## one N atom replacing one O atom in a-InGaZnO4 cooled at a rate of 270 K ps⁻¹
HSE06 (relaxed in HSE06) results
remark: a learned potential made the glass; not checked against measurements, and a related check on crystals missed
standard deviation over sites of the transition level (+1/-1): 0.29 eV
standard deviation over sites of the transition level (+1/0): 0.39 eV
standard deviation over sites of the transition level (0/-1): 0.39 eV
standard deviation over sites of the transition level above valence band (+1/-1): 0.28 eV
standard deviation over sites of the transition level above valence band (+1/0): 0.39 eV
standard deviation over sites of the transition level above valence band (0/-1): 0.38 eV

## F absorbed interstitially just beneath the Al3Sc(111) surface with Al/Sc termination, the most weakly bound atom of an adsorbed layer of 10.3 F atoms/nm² (9 per cell), with the others left on the surface, most stable site up to 2.15 Å deep
BEEF-vdW on rescaled rev-vdW-DF2 geometries results
remark: the same calculation in rev-vdW-DF2 missed its lab check on pure metals; reference state: metastable, as a structure with a displaced host atom lies lower
energy relative to F on the surface: 1.30 eV

## amorphous In-Ga-Zn oxide (In:Ga:Zn = 2:3:1), O atom (bonded to 3 Ga; 2.26 Å from the defect) at an O vacancy holding two H (charge +2; as one H on metal and a hydroxyl; the missing O was bonded to 1 In and 2 Ga; nearest metals Ga at 2.0 Å, In at 2.0 Å, Ga at 2.5 Å, Zn at 3.5 Å and Ga at 3.5 Å)
LAK on r2SCAN geometries results
remark: such values missed their lab check; a learned potential made the glass
quadrupole coupling C_Q of ¹⁷O: 5.13 MHz

## Si(100)-(2×1), with one H on each dimer atom, ordered monolayer of the alkene C14H12 (Si-H* + R-CH=CH2 → Si-CH2CH2R*, R = biphenyl-4-yl), 3.38 molecules per nm², 2 per cell
optB88-vdW on rev-vdW-DF2 geometries results
remark: not checked against measurements
reaction energy per molecule (from the uncoated surface and the gas, negative if favourable): -2.20 eV

## Ag_5 on α-Al2O3(0001) with 15.3 μ-OH per nm² (hydroxylated surface), lowest form found, unreacted with the surface
rev-vdW-DF2 results
remark: the same calculation in r2SCAN+rVV10 missed its lab check
binding energy per atom against isolated adatoms (positive if bound): 1.07 eV
energy to detach one atom as an isolated adatom: 1.17 eV
energy per atom relative to the bulk metal: 1.22 eV
binding energy per atom against free atoms (positive if bound): 1.54 eV
energy to split into adsorbed clusters of 3 and 2 atoms: 1.19 eV

## Te:HfO2 in the antipolar Pbca phase, 3.12 cation% Te, stress-free, one quasi-random Hf31TeO64 cell
HSE06 on r2SCAN+rVV10 geometries results
remark: not checked against measurements
calculated band gap (counting any defect levels): 4.68 eV

## HfO2 in Pca21, no. 29, F_O, in its lowest form at each charge
HSE06 hybrid DFT results
remark: not checked against measurements
relaxation volume (charge +1, Fermi level at the valence band top): 0.7 Å³
relaxation volume (charge +1, Fermi level at the conduction band bottom): 2.1 Å³
slope of the formation energy with tensile biaxial strain in the (001) plane (charge +1, Fermi level at the valence band top): -11 meV/%
slope of the formation energy with tensile strain under uniaxial stress along [100] (charge +1, Fermi level at the valence band top): -24 meV/%

## bare ruthenium(0001), reaction [C2H3O2]* + HfI4 → I* + [C2H3O2]HfI3* at a full inhibitor layer of acetic acid (bound by AcOH → C2H3O2* + ½ H2; 7.6 per nm²), 1.57 nm² cell
rev-vdW-DF2//r2SCAN+rVV10 results
remark: not checked against measurements; a chelated product may be lower; a product has no bond to the surface, and might desorb
reaction energy (from the separated reactants to the adsorbed products): -1.43 eV

## the gas-phase reaction Al(N(CH3)2)2(CH3) → AlH(N(CH3)2)(CH3) + CH3NCH2
ωB97M-V//PBE0-D3(BJ) results
remark: this method missed its lab check
reaction enthalpy at 298 K: 167.3 kJ/mol

## tetragonal (P42/nmc) Hf0.5Zr0.5O2 with Al on 3.12% of the cation sites, Ga on 3.12% of the cation sites and compensating vacancies on 1.56% of the O sites, stress-free, one quasi-random Hf15Zr15AlGaO63 cell
HSE06 hybrid DFT results
remark: not checked against measurements; the tetragonal cell is distorted, and is tetragonal only on average; the cell is held, and may deform if free
mean optical permittivity: 4.50

## hydroxylated α-cristobalite SiO2(101) with 4.9 single silanols per nm², etch step (*O)3Si(OH) + HF(g) → (*O)3SiF + H2O(g) (HF replacing OH), 1.63 nm² cell
ωB97M-V//r2SCAN+rVV10 with a CCSD(T) cluster correction results
remark: r2SCAN+rVV10 missed its lab check on barriers
activation barrier (from the adsorbed state): 1.37 eV
transition-state energy (relative to the separated reactants): 0.79 eV
reverse barrier (from the adsorbed products): 1.39 eV

## Mo(111) with adsorbed Al(CH3)Cl
rev-vdW-DF2 results
remark: this method missed its lab check; some starts fell apart, so it may be short-lived
formation energy (against Al(s), CH4(g), HCl(g) and H2(g)): -3.09 eV

## gas-phase reaction In(SiCl3)Cl2 → InCl2 + SiCl3
ωB97M(2)//PBE0-D3(BJ) results
remark: not checked against measurements
bond dissociation enthalpy at 298 K: 249.4 kJ/mol

## NiAl in Pm-3m, no. 221, isolated [100] wire in vacuum, 1.29 nm in diameter,, 32 atoms per repeat, as Al16Ni16
r2SCAN meta-GGA results
remark: not checked against measurements
excess energy over the bulk crystal (0 K): 0.517 eV/atom
excess energy per nominal surface area (0 K): 2.28 J/m²

## SiH3 adsorbed on the silicon-terminated (112) face of tetragonal MoSi2 already covered with 7.3 oxygen atoms per square nanometer, 1.24 nm² cell
rev-vdW-DF2 results
remark: this method missed its lab check on clean surfaces; the surface itself rearranges; the layer rearranges into a lower form than its reference; the layer has a lower arrangement that the search missed; may include a further rebuilding of the surface
formation energy (against SiH4(g) and H2(g)): -1.01 eV
change in adsorption energy from the clean surface (positive if weaker): -0.22 eV

## surface reaction CH3NH2* → CH2NH2* + H* on the Si-terminated IrSi(011) surface (axes b < a < c)
harmonic transition-state theory on RPBE//rev-vdW-DF2 results
log10 of the forward rate constant in s⁻¹ (200 °C): -4.7
log10 of the forward rate constant in s⁻¹ (300 °C): -1.8
log10 of the forward rate constant in s⁻¹ (400 °C): 0.3
log10 of the backward rate constant in s⁻¹ (300 °C, per site at unit coverages): 3.7
log10 of the reaction probability per collision from the gas (300 °C): -11.2

## porous organosilicate glass (SiCOH) with two methyl groups to three Si (modelled as Si27C18O45H54), reaction Si-O + HCl → Si-Cl + H-O of one molecule with one Si-O bond, at one 1.64 Å bond picked for a low transition state, with the attacked Si bonded to 3 O and 1 C, and the leaving O to 2 Si at an angle of 133° to the bond
r2SCAN on r2SCAN+rVV10 geometries results
remark: barely checked against measurements; the glass is a bond-switching model; probably about 0.2 eV too low, to judge by coupled cluster on molecules; a higher saddle may lie on the way
transition-state energy (relative to the free gas and the empty glass): 1.05 eV
activation barrier (from the molecule's lowest state beside the bond): 1.31 eV

## reaction Ru(cyclo[CCHCHCHCH])* → Ru* + cyclo[CCHCHCHCH]* on Ru/Si-terminated CsCl-type RuSi(110)
rev-vdW-DF2 results
remark: this method puts whole depositions too far uphill
reaction energy (each species adsorbed separately): 1.29 eV

## free-standing (01-11) film of 6 cation layers cut from hexagonal (P-3m1) La2O3, indexed on a 3.9 × 3.9 × 6.1 Å cell, 2×1 cell, with 5 HF taken up on each face per 55 Å² cell
r2SCAN+rVV10 results
remark: the same calculation in HSE06 missed its lab check; sensitive to the arrangement of H; the k-mesh can miss a band edge
ionisation energy (from the bulk band edge, mean of both faces): 6.01 eV

## HCOOH* dissociation to CHOH* + O* on CO/Rh(111) with 9.9 CO species/nm², 1.01 nm² cell
RPBE//rev-vdW-DF2 results
remark: not checked against measurements
reaction energy (each species adsorbed separately): 1.51 eV

## a-InGaZnO (In:Ga:Zn = 3:2:1), O atom (bonded to 1 In, 1 Ga and 1 Zn; 3.52 Å from the defect) at interstitial H (charge -1; as a hydroxyl; nearest metals Zn at 2.3 Å, In at 2.5 Å, Ga at 2.6 Å, In at 2.8 Å and In at 3.4 Å)
HSE06 on r2SCAN geometries results
remark: such values missed their lab check; a learned potential made the glass; it may ionize in a larger cell; metals trap two of the electrons, and in HSE06 such forms are almost never as stable as charge +1
quadrupole coupling C_Q of ¹⁷O: -5.55 MHz

## polar orthorhombic (Pca21) Hf0.5Zr0.5O2 with W on 12.5% of the cation sites and compensating vacancies on 6.25% of the cation sites, stress-free, one quasi-random Zr14Hf12W4O64 cell, single domain, axis 1 the long one and 3 along the polarization as counted from fluorite
DFT (PBEsol) results
remark: not checked against measurements; the polar phase is strongly distorted
elastic constant C44: 59 GPa
elastic constant C55: 39 GPa
elastic constant C66: 78 GPa

## TiN in Fm-3m, no. 225, unsupported (111) film with a thickness of 1.1 nm, made, 9 atomic layers, both faces Ti-terminated, 300 K, current along [10-1]
r2SCAN meta-GGA results
remark: not checked against measurements; magnetic here, unlike the bulk, perhaps spuriously
ballistic conductance per width (Fermi level shifted by -0.2 eV): 8.30 G₀/nm
ballistic conductance per width (Fermi level shifted by -0.1 eV): 9.04 G₀/nm
ballistic conductance per width (Fermi level shifted by +0.1 eV): 9.56 G₀/nm
ballistic conductance per width (Fermi level shifted by +0.2 eV): 11.0 G₀/nm

## the gas-phase reaction ZrCp(NMe2)3 → ZrCp(NMe2)2 + NMe2
a collision-limit estimate on ωB97M-V//PBE0-D3(BJ) results
remark: not checked against measurements
log10 of an upper bound on the high-pressure rate constant in s⁻¹ (200 °C): -18.0
log10 of an upper bound on the high-pressure rate constant in s⁻¹ (300 °C): -11.4
log10 of an upper bound on the high-pressure rate constant in s⁻¹ (400 °C): -6.8

## Cu in Fm-3m, no. 225, cleavage along a (111) plane doped with Pt at Cu sites, 4.52 Pt per nm² or 1 per 4 primitive cells of the plane, neutral cell, cut between atomic planes 2.06 Å apart
RPBE on rescaled r2SCAN geometries results
remark: not checked against measurements
relaxed work of separation (both faces together): 2.20 J/m²

## AlH2(Me-amd)* decomposition to AlH2* and Me-amd* over Al/Ir-terminated IrAl(110), Me-amd: N,N'-dimethylacetamidinate
rev-vdW-DF2 results
remark: the barrier may be far too high, as the path may not begin at the reactant's lowest pose; DFT didn't follow the whole path
Al-N distance in the transition state (breaking bond): 2.44 Å
magnitude of the transition state's imaginary frequency (rigid slab): 176 cm-1
net Bader charge on the adsorbate in the transition state: 0.10 e
zero-point correction to the forward barrier: 0.01 eV

## reaction Pt(CH3)2(cod)(g) + SiH3N(CH3)2(g) → PtSi(s) + CH3NCH2(g) + 5 C2H2(g) + 6 H2(g), cod: 1,5-cyclooctadiene
ωB97M-V with measured sublimation enthalpies and rev-vdW-DF2's formation energy of the solid results
remark: this method missed its lab check
reaction enthalpy at 298 K: 10.64 eV

## the gas-phase reaction WCl5(CO) → WCl5 + CO
CCSD(T)//PBE0-D3(BJ) results
remark: spin-orbit coupling is treated only roughly
bond dissociation enthalpy at 298 K: 33.6 kJ/mol

## La5Pb3As in P63/mcm, no. 193, r2SCAN structure
LAK + Boltzmann transport with a constant relaxation time results
remark: the same calculation in r2SCAN missed its lab check on Hall coefficients for a constant mean free path; its Fermi surface is small, so slight doping could change this greatly; the mean Hall coefficient's sign depends on the scattering that is assumed
ordinary weak-field Hall coefficient at 295 K (negative if electron-like) (field along a): 269 ×10⁻¹⁰ m³/C
ordinary weak-field Hall coefficient at 295 K (negative if electron-like) (field along c): -241 ×10⁻¹⁰ m³/C
ordinary weak-field Hall coefficient at 295 K (negative if electron-like) (averaged over directions): 98.6 ×10⁻¹⁰ m³/C

## a-InGaZnO (In:Ga:Zn = 3:1:1), O atom (bonded to 2 In and 2 Ga; 2.57 Å from the defect) at an O vacancy (charge +2; the missing O was bonded to 4 In; nearest metals In at 2.4 Å, Ga at 2.4 Å, In at 2.6 Å, In at 2.7 Å and In at 2.7 Å)
r2SCAN meta-GGA results
remark: such values missed their lab check; a learned potential made the glass; the structure isn't a minimum in HSE06
quadrupole coupling C_Q of ¹⁷O: 2.67 MHz
field-gradient asymmetry η: 0.77

## dipolar dissociation (DD) channel e⁻ + GeH3(NCO) → [NCO]⁻ + [GeH3]⁺ + e⁻ (gas phase)
B2GP-PLYP-D3(BJ)//ωB97X-D3(BJ) results
remark: not checked against measurements
thermochemical threshold energy at 0 K: 8.61 eV

## the reaction Ir(acac)(CO)2* + O* → Ir(CH3C(O)CC(CH3)O)(CO)2* + OH* on Ir(211), acac: acetylacetonate
rev-vdW-DF2 results
remark: this method missed its lab check
activation barrier from the separately adsorbed reactants: 2.18 eV